Calculated properties

O interstitial near the amorphous Al2O3/amorphous SiO2 interface, depth of 5.5 Å in amorphous SiO2 from interface 1, 2 Si neighbor(s) in charge state +1, 2 Si neighbor(s) in charge state -2 by hybrid DFT (HSE06) (remark: one site in one model; the defect moves or rebonds away from this site) -> total spin magnetisation in charge state +1 1 μB, nearest-neighbour distance of the O atom (O–Si), q = +1 1.560 Å, atomic charge of O in the intrinsic atomic orbital basis, charge state +1 -0.90 e, maximum Hirshfeld spin moment on a single atom (O), charge state +1 0.47 μB